First-principles data

AlNa₃P₂ (space group Ibam, orthorhombic) / r²SCAN / shear modulus 17.9 GPa / Young's modulus 44.6 GPa / Poisson ratio 0.25 / density 1.96 g/cm³ / hydrostatic bulk modulus 28.3 GPa / universal anisotropy index 0.65; vs experimental value: density = 1.94 g/cm³ (orthorhombic, X-ray density)
Ce₂NBr₃ (space group I4₁/a, tetragonal) / r2SCAN+U / largest spin moment within a sphere 0.94 μB / best other order less best altermagnet 0.0 meV per magnetic atom
NaH₂Cl₃ (space group P2₁/m, monoclinic) / HSE06 / calculated band gap 6.65 eV
Ba4Pd4In (space group P42/n) / r²SCAN / volume 31.1 Å³/atom
Ra2PbHfO6 (space group Fm-3m) / r2SCAN + SOC / valence spin splitting 0.00 meV / valence spin splitting coefficient α 0.00 eV Å / conduction spin splitting 0.00 meV / conduction spin splitting coefficient α 0.00 eV Å
C16H12N2O5 (space group P-1) / r2SCAN+rVV10 / electron density of states mass 11 m_e / effective density of conduction states at 300 K 9.3e+20 per cm³ / distance to the next conduction band 0.01 eV / hole mass 23 m_e / hole density of states mass 12 m_e / effective density of valence states at 300 K 1e+21 per cm³
Sn₅Nb₆Sc (space group R3̄m, rhombohedral) / r²SCAN / interband ε2 (3 eV) 17 / interband ε2 (5 eV) 14
CuCaBaSb₂ (space group Cmc2₁, orthorhombic) / r2SCAN+rVV10 / reflectance (450 nm) 34 % / reflectance (550 nm) 32 % / reflectance (633 nm) 29 % / reflectance (650 nm) 28 %
ZnMgTe₂ (space group Pmn2₁, orthorhombic) / r2SCAN+rVV10 / nearest neighbours (Zn–Te) 2.64 Å / nearest neighbours (Mg–Te) 2.76 Å
Ga₃Fe₂Mn₄ (space group P3̄m1, trigonal) / r²SCAN / elastic constant (C11) 218 GPa / elastic constant (C12) 80.6 GPa / elastic constant (C13) 24.7 GPa / elastic constant (C33) 193 GPa / elastic constant (C44) 44.7 GPa / elastic constant (C14) -43.0 GPa
TiSn (space group Pnma) / r²SCAN / mean Bader basin volume (Ti) 12.8 Å³ / mean Bader basin volume (Sn) 27.5 Å³
UBeBa₂S₅ (space group Cmc2₁, orthorhombic) / r2SCAN+rVV10 / calculated band gap 0.54 eV
Zn₃La₃Ca (space group Cmmm, orthorhombic) / r²SCAN / interband ε2 (0.5 eV) 81 / interband ε2 (0.75 eV) 61 / interband ε2 (1 eV) 38 / interband ε2 (1.25 eV) 31 / interband ε2 (1.5 eV) 28 / interband ε2 (2 eV) 20
ZnPtZr₄ (space group I422, tetragonal) / r²SCAN / interband ε2 (3 eV) 12 / interband ε2 (5 eV) 8.8
La₆Sb₂AsSe₃ (space group C2/m, monoclinic), Sb-121 Moessbauer spectrometry / r2SCAN+rVV10 / isomer shift against InSb (Sb) 1.17 mm/s / quadrupole coupling (Sb) -0.67 mm/s / field gradient Vzz (Sb) 1.52 ×10²¹ V/m² / field gradient's asymmetry (Sb) 0.10
AlMg₄Sr (space group Pmma, orthorhombic) / r²SCAN (remark: metallic, and in good metals electrons carry most of the heat) / bulk over shear modulus 1.39 / longitudinal sound speed 5.47 km/s / transverse sound speed 3.31 km/s / mean sound speed 3.66 km/s / Debye temperature 366 K / minimum lattice thermal conductivity 0.76 W/(m K)